{"compound": "CoEr3Si3", "space_group": "C2/m, #12", "method": "r²SCAN", "remark": "metallic, and in good metals electrons carry most of the heat", "Pugh's ratio B/G": 1.42, "longitudinal speed of sound [km s⁻¹]": 4.99, "shear-wave speed c_s [km s⁻¹]": 3.00, "average speed of sound [km s⁻¹]": 3.32, "Θ_D [K]": 371, "minimum lattice thermal conductivity [W/mK]": 0.86}